Simulation summary

Compound & Space group & Theory & Remark & Result & expt. \\
\hline
LiCoO2 & Fd-3m & GGA-PBE & - & density ρ 4.96 g cm⁻³; E$_{hull}$ (compound itself excluded from the hull) -29 meV/atom; cohesive energy E$_c$ 4.70 eV atom⁻¹ & LiCoO2 (layered rhombohedral, R-3m): density 5.05 g/cm³ \\
orthorhombic Li$_2$MnSnSe$_4$ & #31 & r2SCAN meta-GGA & - & volume per atom 26 A^3/atom & - \\
O3-NaCrO$_2$ & #166 & G₀W₀@HSE06 & - & smallest direct QP gap between same-spin bands from one-shot GW on HSE06 5.69 eV; splitting between majority- and minority-spin conduction band edges in HSE06-based G0W0 0.00 eV; G0W0 quasiparticle band gap with an HSE06 starting point 5.68 eV; VBM exchange splitting ΔE$_{ex}$ (G₀W₀/HSE06) 0.00 eV & - \\
tetragonal Ta$_5$Ni$_4$Os$_3$ & #123 & r2SCAN meta-GGA & - & bulk modulus 274 GPa & - \\
LiCrTcO4 & C2221 & r2SCAN+U & - & density ρ 5.02 g cm⁻³; E$_{hull}$ (compound itself excluded from the hull) 1 meV/atom & - \\
trigonal MgTeO$_3$ & #162 & GGA-PBE & - & formation energy per atom -1.7 eV atom⁻¹ & - \\
cubic Co$_3$Se$_4$ & - & r2SCAN meta-GGA & the magnetic order is undecided & net spin moment 0.0 Bohr magnetons per atom & - \\
orthorhombic CaYScO$_4$ & #74 & GGA-PBE & - & volume per atom 15 A^3/atom & - \\